First-principles data

Q: What does r2SCAN meta-GGA give for a neutral Se vacancy in Cd2SeTe (space group P3m1) (36-atom cell, from the pure elements) (remark: doubtful: it includes the strain energy of another functional's geometry)?
A: The E_f is 3.05 eV.

Task: estimate the DFT (PBE) result for a neutral Ta vacancy (V_{Ta}) (next to 4 Si, 7 Ta and 4 Zr) in ZrTa3Si2 (space group Pmc21) (24-atom cell, from the pure elements).
Answer: E_f 3.10 eV

Q: What does RPBE give for a neutral C vacancy (site 2 of 6) in HfSiC2 (space group P3m1) (36-atom cell, from the pure elements) (remark: doubtful: it includes the strain energy of another functional's geometry)?
A: The E_f is 2.01 eV.

Q: What does LAK give for the neutral Si self-interstitial (Si_{i}) in HP3-silicon disulfide (30-atom cell, Si-rich) (remark: doubtful: it includes the strain energy of another functional's geometry)?
A: The E_f is 3.90 eV.

Task: estimate the optB88-vdW result for a neutral Ge vacancy (V_{Ge}) in ordered Sn0.5Ge0.5O2 (space group Pmn21) (24-atom cell, from the pure elements) (remark: doubtful: it includes the strain energy of another functional's geometry).
Answer: E_f 11.29 eV

Q: What does DFT (PBEsol) give for a neutral O vacancy (V_{O}) (4-fold site) in ordered Hf0.75Zr0.25O2 (space group I-42m) (24-atom cell, from the pure elements)?
A: The E_f is 6.29 eV.

Task: estimate the MACE-MPA-0+D3(BJ) (machine-learned potential) result for a neutral O vacancy (V_{O}) (next to 1 Cd and 3 Mg) in MgCdZnO3 (space group P3m1) (24-atom cell, from the pure elements).
Answer: E_f 5.25 eV

Task: estimate the r2SCAN+rVV10 result for a neutral N vacancy (V_{N}) (next to 2 Ti and 4 Zr) in ordered Zr0.4Ti0.6N (space group C2/m) (30-atom cell, from the pure elements) (remark: doubtful: it includes the strain energy of another functional's geometry).
Answer: E_f 3.62 eV

Task: estimate the PET-MAD-S 1.6 (machine-learned potential) result for a neutral Pd-on-Au antisite (Pd_{Au}) in PdAuAg6 (space group P4/mmm) (32-atom cell, from the pure elements).
Answer: E_f -0.03 eV

Q: What does DFT-LDA give for a neutral Ge vacancy (V_{Ge}) in lead metagermanate (space group R3c) (30-atom cell, from the pure elements) (remark: doubtful: it includes the strain energy of another functional's geometry)?
A: The E_f is 5.54 eV.

Task: estimate the r2SCAN meta-GGA result for a neutral Ti vacancy (next to 6 N) in Ti2NbCN2 (space group P3m1) (24-atom cell, from the pure elements).
Answer: E_f 3.51 eV

Q: What does revPBE give for a neutral Ta vacancy (V_{Ta}) (site 1 of 2) in ordered TaW0.5Mo0.5C2 (space group Amm2) (24-atom cell, from the pure elements) (remark: doubtful: it includes the strain energy of another functional's geometry)?
A: The E_f is 4.46 eV.

Task: estimate the DFT (PBEsol) result for a neutral Li interstitial defect (Li_{i}) in SnGeSiN4 (space group Cc) (28-atom cell, from the pure elements).
Answer: E_f 1.72 eV

Q: What does r2SCAN meta-GGA give for a neutral O vacancy (V_{O}) in α-PbO2-type tin dioxide (48-atom cell, O-rich)?
A: The E_f is 4.39 eV.

Task: estimate the PBE+D3(BJ) result for a neutral Bi vacancy (V_{Bi}) in Li5Bi (space group R32) (24-atom cell, Bi-rich) (remark: doubtful: it includes the strain energy of another functional's geometry).
Answer: E_f 2.89 eV

Q: What does DFT (PBE) give for a neutral Ta vacancy (V_{Ta}) (site 1 of 2) in tetratantalum hafnium pentacarbide (space group Immm) (30-atom cell, from the pure elements)?
A: The E_f is 4.38 eV.

Task: estimate the RPBE result for a neutral Ga interstitial in Ga3AsSb2 (space group P3m1) (24-atom cell, from the pure elements) (remark: doubtful: it includes the strain energy of another functional's geometry).
Answer: E_f 2.11 eV

Q: What does DFT (PBE) give for a neutral Ti vacancy (site 2 of 2) in BaSrTi2O6 (space group R3m) (30-atom cell, from the pure elements) (remark: doubtful)?
A: The E_f is 13.97 eV.

Q: What does PBE+D4 give for a neutral As-on-Al antisite (As_{Al}) (site 2 of 4) in ordered Ga0.2Al0.8As0.6Sb0.4 (space group Cm) (30-atom cell, from the pure elements) (remark: doubtful: it includes the strain energy of another functional's geometry)?
A: The E_f is 1.68 eV.

Q: What does LAK give for the neutral Sr self-interstitial (Sr_{i}) in SrPd2Ge2 (space group I4/mmm) (25-atom cell, from the pure elements) (remark: doubtful: it includes the strain energy of another functional's geometry)?
A: The E_f is 5.20 eV.

Q: What does r2SCAN meta-GGA give for a neutral B vacancy (V_{B}) in cristobalite-type boron arsenate (30-atom cell, from the pure elements)?
A: The E_f is 10.67 eV.

Task: estimate the DFT (PBE) result for a neutral Nb vacancy in Hf2TaNbN4 (space group P3m1) (32-atom cell, from the pure elements).
Answer: E_f 2.17 eV

Task: estimate the PBE+D3 result for a neutral P vacancy in Mg2PCl (space group P3m1) (36-atom cell, from the pure elements) (remark: doubtful: it includes the strain energy of another functional's geometry).
Answer: E_f 3.74 eV

Q: What does r2SCAN meta-GGA give for a neutral O interstitial defect (O_{i}) in Co3NiSi8 (space group Cmmm) (24-atom cell, from the pure elements)?
A: The E_f is -0.67 eV.

Task: estimate the DFT-LDA result for a neutral Be vacancy (V_{Be}) in wurtzite beryllium oxide (space group P63mc) (36-atom cell, Be-rich) (remark: doubtful: it includes the strain energy of another functional's geometry).
Answer: E_f 9.39 eV

Q: What does PET-MAD-S 1.6 (machine-learned potential) give for a neutral Ti vacancy (11-fold site) in Ti5Ga4 (space group P63/mcm) (36-atom cell, Ga-rich)?
A: The E_f is 0.79 eV.

Q: What does PBE+D3(BJ) give for a neutral Au-on-P antisite in Na4AuCuP2 (space group C2/m) (32-atom cell, from the pure elements) (remark: doubtful: it includes the strain energy of another functional's geometry)?
A: The E_f is 1.79 eV.

Task: estimate the DFT-LDA result for a neutral Ta-on-W antisite (Ta_{W}) in TaWS4 (space group P-6m2) (24-atom cell, from the pure elements) (remark: doubtful: it includes the strain energy of another functional's geometry).
Answer: E_f -0.73 eV

Q: What does DFT (PBEsol) give for a neutral Se vacancy (site 1 of 2) in Cd2SSe (space group P3m1) (32-atom cell, from the pure elements)?
A: The E_f is 2.60 eV.

Task: estimate the rSCAN result for a neutral Ge vacancy (V_{Ge}) (site 5 of 5) in ordered Si0.125Ge0.875 (space group Pmm2) (32-atom cell, Si-rich) (remark: doubtful: it includes the strain energy of another functional's geometry).
Answer: E_f 3.73 eV

Task: estimate the PET-OMat-S (machine-learned potential) result for a neutral Bi vacancy (V_{Bi}) (site 1 of 2) in Na2AgBi3S6 (space group P-1) (24-atom cell, from the pure elements).
Answer: E_f 2.75 eV

Q: What does PBE+D3 give for a neutral S-on-Se antisite (S_{Se}) (site 3 of 3) in ordered In0.75Ga0.25Se0.75S0.25 (space group P3m1) (32-atom cell, from the pure elements) (remark: doubtful: it includes the strain energy of another functional's geometry)?
A: The E_f is -0.25 eV.